harmonic transition-state theory on optB88-vdW//rev-vdW-DF2 predicts that the reaction CH3CHC(C)O* + O* → CH2CHC(C)O* + OH* on Ru(10-15) (remark: the same calculation in rev-vdW-DF2 missed its lab check on barriers) has a common logarithm of the rate constant of the forward reaction in s⁻¹ per site, at 200 °C and unit coverages of -4.7, a common logarithm of the rate constant of the forward reaction in s⁻¹ per site, at 300 °C and unit coverages of -1.7, a common logarithm of the rate constant of the forward reaction in s⁻¹ per site, at 400 °C and unit coverages of 0.4 and a log10 of the reverse reaction rate per site in s⁻¹ at unit coverages and 300 °C of -0.4.